Computed values

Within DD-PBE0 on HSE06 geometries, a defect pair of an aluminum vacancy defect and nitrogen-site carbon in wurtzite aluminum nitride (charge -1, spin 1/2, about Cs symmetry, nucleus: Al with 4 N at 1.87 to 1.89 Å, 1.87 Å from the atom with the most spin, mean of 2 alike) (remark: this charge is never the stable one) is found to have a quadrupole coupling eQVzz/h of ²⁷Al of -3.57 MHz and a net spin on the atom (in its Voronoi cell) of 0.000 electrons. Within ωB97X-D3(BJ), gaseous NiI2 (name: nickel diiodide) is found to have a Ni-I distance (center to ligand) of 2.377 Å and a I-Ni-I angle of 180 degrees. MeOH adsorbed on Ge(100)-(2×1), with one OH and one H on each dimer, and every OH on the same side of the row (coverage 0.78 per nm², intact) was studied in r²SCAN+rVV10 (remark: not checked against measurements), where its adsorption energy (negative if bound) equals -0.78 eV. cleavage of the GeCl2(NSi2H6)–Cl bond in gas-phase GeCl3(NSi2H6) was studied in B2GP-PLYP-D3(BJ)//ωB97X-D3(BJ) (remark: not checked against measurements), where its bond dissociation energy at 0 K equals 3.88 eV. Within r²SCAN+rVV10, free-standing GaSe monolayer with Bi at the Ga site (remark: such values missed their lab check) is found to have a transition level above valence band (+2/+1) of -0.24 eV, a transition level below conduction band (+2/+1) of 2.83 eV, a transition level relative to the vacuum level (+2/+1) of -6.32 eV, a transition level above valence band (+1/0) of 0.43 eV, a transition level below conduction band (+1/0) of 2.16 eV and a transition level relative to the vacuum level (+1/0) of -5.65 eV. Within r²SCAN-D4/SMD//B3LYP-D4, the reaction of liquid water with Ge(SiH3)(OH)2-H (a cluster model of SiGe) that breaks the Ge-H bond (associative reaction in pure water with 3 more waters included explicitly) (remark: this method missed its lab check; the change with temperature is unreliable; ωB97M-V's barriers for Ge and SiGe are far above those from measured etch rates) is found to have a log10 of the Eyring rate per bond in s⁻¹ (80 °C, in pure water) of -4.9 and a log10 of the Eyring rate per bond in s⁻¹ (160 °C, in pure water) of -3.2. The reaction Mo(C6H6)2 → C12H11Mo* + H* (by C-H scission) at a full inhibitor layer of aniline (bound by aniline → C6H6N* + ½ H2; 2.6 per nm²) on clean Mo(110) (1.54 nm² supercell, gas pressure 10 Pa) was studied in transition-state theory on r²SCAN+rVV10 (remark: not checked against measurements; an unconfirmed saddle; the inhibitors move aside, over an unknown barrier; with estimated vibrations), where its Arrhenius activation energy of the reaction from the adsorbed state (250 °C) equals 1.79 eV, its log10 of the prefactor of the reaction from the adsorbed state in s⁻¹ (250 °C) equals 11.8, its log10 of the rate constant of the reaction from the adsorbed state in s⁻¹ (250 °C) equals -5.5 and its log10 of the reverse rate constant in s⁻¹ (250 °C) equals 10.2. ZrCu4Ag in F-43m, #216 (relaxed using the r2SCAN functional) was studied in DFT-HSE06, where its mean Fermi velocity equals 4.98 ×10⁵ m/s. adsorbed TiF4 on β-Si3N4(0001) with surface densities of 6.0 nm⁻² NH2 and 6.0 nm⁻² NH (adsorbed without dissociation, 0.67/nm²) was studied in rev-vdW-DF2//r²SCAN+rVV10 (remark: not checked against measurements), where its adsorption energy (negative if bound) equals -0.99 eV. the third transition state (TS3) on the pathway in which H2F3⁻ attacks Si(OH)3-OSiH3 (a cluster representing SiO2) in water and cleaves its Si–O bond (3 further explicit waters, etchant at 1 mol/L, associative path; at this point: H transfer) was studied in B3LYP-D4/C-PCM, where its Si-O distance (bond to the leaving group) equals 1.910 Å and its magnitude of the imaginary frequency equals 407 cm-1. Si on Al's site next to interstitial H in α-Al2O3 in R-3c (charge +1, spin 1/2, about C1 symmetry, nucleus: O with 4 Al at 1.84 to 1.98 Å and 1 H at 2.03 Å, 2.03 Å from the atom with the most spin) was studied in r²SCAN on HSE06 geometries (remark: this charge is never the stable one), where its quadrupole coupling eQVzz/h of ¹⁷O equals 2.16 MHz and its net spin on the atom (in its Voronoi cell) equals 0.050 electrons. Within DFT-HSE06, oxygen interstitial (O_i) in a-In-Ga-Zn-O with In:Ga:Zn = 2:1:2 (site with a peroxo group for q = 0, binding Zn (2.00 Å) and In (2.14 Å) through one O, Zn (1.93 Å) and In (2.27 Å) through the other) (remark: a learned potential made the glass; not checked against measurements, and a related check on crystals missed; one site in one model) is found to have a transition level above valence band (0/-2) of 1.97 eV. oxygen interstitial (O_i) in a-In-Ga-Zn-O with In:Ga:Zn = 2:1:1 (at a site where it rests at charge 0 as a peroxide ion, with O bonded to In at 2.25 Å, In at 2.27 Å, In at 2.28 Å, and O bonded to In at 2.15 Å, In at 2.59 Å, Fermi level at the conduction band minimum, against ½O2) was studied in HISS (remark: a learned potential made the glass; not checked against measurements, and a related check on crystals missed; one site in one model), where its formation energy (charge 0) equals 1.22 eV and its formation energy (charge -2) equals -2.25 eV. H at the Cu(111)/β-Si3N4(0001) coincidence interface (solute coverage 1 atom per 0.50 nm², 9:1 coincidence cell, 0° rotation, Si3N4 strained -0.3% and -0.3%) was studied in DFT-r2SCAN (remark: not checked against measurements; an idealized interface, with no sites tried inside the Si3N4; the fracture surfaces are metastable; the conductor would break within itself first), where its free-surface segregation energy from an interstitial site in bulk Cu (negative if bound) (solute on the Cu fracture surface) equals -0.98 eV. A C atom (in C12H15HfO; bonded to 3 C and Hf; one of 2 alike) of the adsorbed product of the step O-Hf(MeCp)2(OMe)* + H2O → O-Hf(MeCp)2(OH)* + MeOH (earlier: Hf(MeCp)2Me(OMe) binds at O-H and loses Me as CH4) on α-cristobalite SiO2(101) with 4.9 Q³ silanols/nm² (coverage = 0.61/nm2) was studied in PBEsol ΔSCF on r²SCAN+rVV10 geometries (remark: its lab check passed, but had no case like this; the product may have lower forms), where its core-level C 1s binding energy (from the vacuum level of the adsorbate-free surface, calibrated to one measured line) equals 290.58 eV. Within PBEsol ΔSCF on HSE06 geometries, an N atom (bonded to 3 Si at 1.70 to 1.72 Å; 4.7 Å from the defect's centre; 3.7 Å into the amorphous Si4O5N2 from the interface) at interstitial H (charge -1; 4.2 Å into the amorphous Si4O5N2 from the interface) in a stack of Si4O5N2 on Si(001) (remark: atoms' shifts narrowly missed their lab check; one small model of the interface) is found to have a core-level N 1s binding-energy shift (relative to the same atom without the defect) of -0.32 eV, an initial-state part of the N 1s shift (relative to the same atom without the defect) of -0.30 eV and a final-state (screening) part of the N 1s shift (relative to the same atom without the defect) of -0.02 eV. the attack of NH3 on Sn(CH3)(OH)2-OSn(OH)2CH3 (a cluster representing a tin-oxo resist) that breaks the Sn–O bond in water (microsolvated by 3 extra waters, 1 mol/L etchant, metal binds the entering ligand first) was studied in PBE0-D3(BJ)/SMD//B3LYP-D4 (remark: this method missed its lab check; includes the metal's uptake of water; the metal may hold too few waters; forms with a further bridge, which can be much lower, were left out), where its Gibbs energy of the reactant complex relative to the separated reactants (25 °C) equals 2.0 kJ/mol, its Gibbs energy of the first transition state relative to the separated reactants (Sn-N forms, 25 °C) equals 16.3 kJ/mol, its Gibbs energy of the first intermediate relative to the separated reactants (with the bond whole and a new group other than water on the metal, 25 °C) equals -11.7 kJ/mol, its Gibbs energy of the second transition state relative to the separated reactants (2 H transfers, 25 °C) equals 13.0 kJ/mol, its Gibbs energy of the second intermediate relative to the separated reactants (with the bond whole and a new group other than water on the metal, 25 °C) equals -22.0 kJ/mol and its Gibbs energy of the third transition state relative to the separated reactants (Sn-O breaks, 25 °C) equals 4.4 kJ/mol. Within DFT-r2SCAN, an O atom (bonded to 1 In, 1 Ga and 2 Zn; 2.94 Å from the defect) at an O vacancy holding two H (charge +2; as one H on metal and a hydroxyl; the missing O was bonded to 3 In; nearest metals In at 2.0 Å, In at 2.2 Å, In at 2.2 Å, Ga at 3.0 Å and Zn at 3.1 Å) in a-InGaZnO (In:Ga:Zn = 4:2:3) (remark: such values missed their lab check; a learned potential made the glass) is found to have a quadrupole coupling C_Q of ¹⁷O of 3.15 MHz and a field-gradient asymmetry η of 0.39. Within DFT-r2SCAN, the P6₃mc phase of GaN with 1.39% of its gallium atoms replaced by tin (6.1×10²⁰ cm⁻³) (periodically repeated neutral dopants, lattice constants fixed at the undoped r2SCAN values, no SOC) (remark: the same calculation in HSE06 missed its lab check) is found to have an optical effective mass along c (undoped host with as many electrons in rigid bands) of 0.343 m_e and an optical effective mass perpendicular to c (undoped host with as many electrons in rigid bands) of 0.386 m_e. the formation of dmap* and SiH2* from SiH2OCH(CH2N(CH3)2)(CH3)* on the NiSi(111) surface terminated by Ni and Si (dmap: 1-dimethylamino-2-propoxide) was studied in harmonic transition-state theory on optB88-vdW//rev-vdW-DF2 (remark: the same calculation in rev-vdW-DF2 missed its lab check on barriers), where its log10 of the forward rate constant in s⁻¹ (200 °C) equals 11.5, its log10 of the forward rate constant in s⁻¹ (300 °C) equals 11.7, its log10 of the forward rate constant in s⁻¹ (400 °C) equals 11.9 and its log10 of the backward rate constant in s⁻¹ (300 °C, per site at unit coverages) equals 6.5. Within r²SCAN with semicore states, a Ga atom (bonded to 4 O at 1.81 to 1.91 Å) (the lower in coupling of 2 such) in InGaZnO4 (amorphous, low density, 4.75 g/cm³) (quenched sample no. 2, free of defects) (remark: such values missed their lab check; a learned potential made the glass) is found to have a quadrupole coupling C_Q of ⁷¹Ga of -14.5 MHz. The carbon interstitial in ruthenium aluminide in Pm-3m, #221 (most favorable position, C surrounded by 2 Al and 4 Ru atoms) was studied in DFT-r2SCAN, where its shortest C-Al distance equals 1.92 Å, its shortest C-Ru distance equals 2.03 Å and its distance of C from the nearest ideal Al site equals 1.49 Å. Within r²SCAN+rVV10, Ca and Zr co-doped wurtzite AlN (16.7% and 16.7% of cation sites, respectively) (single-domain (0001) epitaxial film, +3% biaxial strain, alloy modeled by one Al32Ca8Zr8N48 SQS) (remark: not checked against measurements) is found to have a piezoelectric constant e33 of 2.55 C/m², a piezoelectric constant e31 of -0.46 C/m², a piezoelectric constant e15 of -0.12 C/m² and a piezoelectric constant e31,f of a clamped film of -2.03 C/m². CCHCHCCHC adsorbed on Si-terminated C54-TiSi2(111) was studied in RPBE//rev-vdW-DF2 (remark: the same calculation in rev-vdW-DF2 missed its lab check; the surface itself rearranges), where its formation energy (against CH4(g) and H2(g)) equals 9.54 eV.